First-principles data

At the ωB97M-V/SMD//B3LYP-D4 level, the transition state in the aqueous oxidation of the Ge-Sn bond of GeH3-SnH3 (a cluster model of GeSn) by peracetic acid (3 further explicit waters, etchant at 1 mol/L, one-step oxidation; at this point: Ge-O forms, Sn-O forms, Ge-Sn breaks and O-O breaks) (remark: probably too high, as this functional overestimates saddles with a long O-O bond) shows a WBI of the Ge–Sn bond to the leaving group of 0.69, an IAO partial charge of the central Ge of 0.26 e, an IAO charge q(Sn) of the leaving atom of 0.67 e and a Wiberg bond index of the forming Ge–O bond of 0.23.